First-principles data

| Crystal | Case | Theory | Remark | Result |
|---|---|---|---|---|
| initially bare α-quartz SiO2(0001), closed by siloxane bridges, after replacing 2.8 O per nm² by 2 Cl each | 1.44 nm² cell | r²SCAN+rVV10 | a rebuilt layer, which a real surface needn't reach | mean Bader charge of lifted surface Si bonded to 2 Cl from the added atoms, before modification 3.35 e; average Bader atomic charge after the modification, for lifted surface Si bonded to 2 of the added Cl 3.22 e; average pre-modification Si–O bond distance over the unbroken backbonds of lifted surface Si coordinated to 2 added Cl 1.610 Å; avg. Si–O backbond length, post-modification (intact bonds only, raised surface Si with 2 added Cl attached) 1.611 Å |
| a free-standing (111) film of 5 cation layers cut from polar orthorhombic (Pca21) HfO2 | polar axis c, with 1 × (NH2⁻ added on the positive face and H⁺ added on the negative face) per 45 Å² cell | r²SCAN+rVV10 | not checked against measurements | mean bond distance to the cations for 2-coordinate NH2 on the positively polarised face 2.31 Å; average QTAIM charge of NH2 with 2 cation neighbors at the surface with positive polarization charge -0.61 e; average bond length of 2-fold coordinated O at the positive polar surface 2.01 Å; mean Bader charge qB of μ_2-O at the surface on the positive side of the polarization -1.28 e; average bond length of 3-fold coordinated O at the positive polar surface 2.17 Å; mean Bader charge qB of μ_3-O at the surface on the positive side of the polarization -1.33 e |
| amorphous 2:2:1 indium-gallium-zinc oxide | Ga atom (bonded to 5 O at 1.88 to 1.99 Å), defect-free, quenched sample 5 | r²SCAN with semicore states | such values missed their lab check; a learned potential made the glass; the sign means little, as η is near 1 | ⁷¹Ga QCC (C_Q) -18.0 MHz |
| Mo(NtBu)2(NMe2)2 adsorbed on bare Mo(110) | coverage 0.65 per nm², reacted: split into MoC10H24N3 (on Mo) and C2H6N (on Mo), 1 Mo-N bond opened | vdW-DF2 | the same calculation in r2SCAN+rVV10 missed its lab check; other products may be lower | ΔE_ads, reactive, from the gas phase (exothermic < 0) -3.43 eV |